Computed values

formula & space group & system & functional & remark & result \\
\hline
a-In–Ga–Zn–O with cation ratio In:Ga:Zn = 5:1:6 & - & O atom (neighbours Ga at 1.92 Å (which has 4 O), Zn at 2.16 Å (4 O), In at 2.20 Å (5 O), In at 2.25 Å (5 O)), no defects, quench #2, broadening = 1 eV, energy calibrated to expt. ZnO peak & r²SCAN with a full core hole & not checked against measurements; a learned potential made the glass & O K-edge XANES peak cross-section (only peak) 1.31 Mb \\
amorphous form of InGaZnO₄ & - & Zn atom (bonded to 4 O; to 3 O without the defect; 2.62 Å from the defect) at interstitial H (charge +1; as a hydroxyl; nearest metals Zn at 2.3 Å, Zn at 2.6 Å, Zn at 2.6 Å, Zn at 2.7 Å and Ga at 2.8 Å) & HSE06 on r²SCAN geometries & such values missed their lab check; a learned potential made the glass & ⁶⁷Zn quadrupole coupling C_Q (eQV_zz/h) -30.2 MHz \\
a-In–Ga–Zn–O with cation ratio In:Ga:Zn = 1:2:1 & - & O atom (bonded to 1 In, 1 Ga and 1 Zn at 1.84 to 2.07 Å), pristine, quenched model 2 & HSE06 on r²SCAN geometries & such values missed their lab check; a learned potential made the glass & ¹⁷O C_Q 4.97 MHz \\
rocksalt MgO/BeO (110) superlattice & - & (m, n) = (2, 1) cation layers, stress σ = 0, space group P21/m & DD-PBE0 on r²SCAN+rVV10 geometries & not checked against measurements & calculated electronic band gap 7.94 eV \\
elementary step *SiClOC(CH₃)(CHC(CH₃)(O)) → *acac + *SiCl over RuSi(110) (CsCl-type, Ru/Si-terminated) & - & acac: acetylacetonate & harmonic transition-state theory on optB88-vdW//rev-vdW-DF2 & the same calculation in rev-vdW-DF2 missed its lab check on barriers; no saddle was found on the path & log10 of the forward rate coefficient in s⁻¹ at 200 °C 6.5; log10 of the forward rate coefficient in s⁻¹ at 300 °C 7.8; log10 of the forward rate coefficient in s⁻¹ at 400 °C 8.8; log₁₀(k_−1/s⁻¹), reverse step, per site with θ = 1 for each reacting adsorbate, T = 300 °C 11.9 \\
isolated neutral Cl–Cd atom pair & - & lowest-lying state found, taken as positive with the positive pole at Cd & scalar-relativistic r²SCAN & - & net electric dipole at a pair distance of 0.25 Å -0.46 D; net electric dipole at a pair distance of 0.3 Å -0.52 D; net electric dipole at a pair distance of 0.35 Å -1.88 D; net electric dipole at a pair distance of 0.4 Å -3.54 D; net electric dipole at a pair distance of 0.5 Å -2.77 D; net electric dipole at a pair distance of 0.6 Å -2.36 D \\
5-fold site of α-AlF₃(01-12) & - & reaction Al(acac)2* + F* + Sn(acac)2(g) → Al(acac)3* + SnF(acac)(g) at a top Al atom (originally bonded to 5 F), 1.92 nm² supercell & r²SCAN+rVV10 & not checked against measurements; a state may be metastable & reaction energy of the ligand uptake step 1.25 eV \\
isolated neutral Cr–Bi atom pair & - & lowest state found, E_int/Vnn, with Vnn the nuclear repulsion energy & scalar-relativistic r²SCAN & not checked against measurements & screening function Φ(R = 0.3 Å) 0.115; screening function Φ(R = 0.35 Å) 0.0890; screening function Φ(R = 0.4 Å) 0.0695; screening function Φ(R = 0.45 Å) 0.0554; screening function Φ(R = 0.5 Å) 0.0448; screening function Φ(R = 0.6 Å) 0.0295 \\
the gas-phase dissociation Ti(OH)3⁻ → Ti(OH)2 + OH⁻ & - & - & ωB97M-V//ωB97X-D3(BJ) & not checked against measurements & D(0 K) 3.53 eV \\
amorphous Ga2O3 & - & Ga atom (bonded to 4 O at 1.79 to 1.88 Å), defect-free, quenched sample 2 & r2SCAN & such values missed their lab check; a learned potential made the glass & ⁷¹Ga C_Q 37.2 MHz; asymmetry parameter η of the electric field gradient tensor 0.42 \\
rutile germanium(IV) oxide & P4₂/mnm & F dopant on an O site (F_O), +1 charge state, 1 × 10²⁰ defects per cm³, excluding scattering by free carriers, isotropic average & HSE06 (partly with r²SCAN force constants) + T-matrix and Boltzmann transport & the same calculation in r2SCAN missed its lab check on dopants that give free carriers; the defect's scattering is probably a little low & lattice thermal conductivity κL at 200 K 80.8 W m⁻¹ K⁻¹; lattice thermal conductivity κL at 400 K 34.1 W m⁻¹ K⁻¹; lattice thermal conductivity κL at 600 K 21.8 W m⁻¹ K⁻¹ \\
rearranged OH-terminated amorphous Al₂O₃ with 5.4 OH/nm² replaced by Cl & - & reaction OH(surface) + 1/2 Cl2(g) → Cl(surface) + 1/2 O2(g) + 1/2 H2(g), 1.11 nm² supercell & HSE06//r²SCAN+rVV10 & not checked against measurements; a rebuilt layer, which a real surface needn't reach; one patch of a glass that a learned potential made & average reaction energy from zero to this coverage 1.61 eV \\
[WOF₃(H₂O)₂] dissolved in water & - & spin-1/2 octahedral complex & B3LYP-D4/C-PCM with 12 explicit outer waters & - & ⟨d(W–F)⟩ 1.966 Å; average W–O(oxo) bond length 1.714 Å; mean W–O(water) bond distance 2.162 Å; H-bond count with outer waters (solute as donor) 4; total number of HBs accepted from the outer solvating waters 4 \\
amorphous In-Ga-Zn oxide (In:Ga:Zn = 2:1:2) & - & Zn atom (neighbours O at 1.94, 1.99 and 2.05 Å; H at 1.59 Å; nearest metal Zn at 3.02 Å; 1.59 Å from the defect) at interstitial H (charge -1; as H on metal; nearest metals Zn at 1.6 Å, Zn at 1.7 Å, Ga at 2.8 Å, Zn at 3.3 Å and Ga at 3.3 Å) & LAK on r²SCAN geometries & such values missed their lab check; a learned potential made the glass; usually not the lowest form at this charge & ⁶⁷Zn quadrupole coupling C_Q (eQV_zz/h) 19.3 MHz; asymmetry parameter η of the electric field gradient tensor 0.63 \\
gaseous Hf(NMe2)2(NEtMe)⁻ & - & singlet, anion of: bis(dimethylamido)(ethylmethylamido)hafnium & ωB97X-D3(BJ) & more diffuse functions might bind the anion more & ZPE correction 7.373 eV \\
Ge–H bond cleavage in GeH₃-H by F⁻ in aqueous solution & - & reactants plus 3 explicit H2O, etchant conc. 1 M, direct non-adduct route & PBE0-D3(BJ)/SMD//B3LYP-D4 & this method missed its lab check; ωB97M-V's barriers for Ge and SiGe are far above those from measured etch rates & overall free-energy barrier ΔG‡ (25 °C, largest climb from the reactants or any earlier minimum) 161.1 kJ mol⁻¹; lg(k/s⁻¹) per bond from Eyring theory at 25 °C and c(etchant) = 1 mol/L -15.4 \\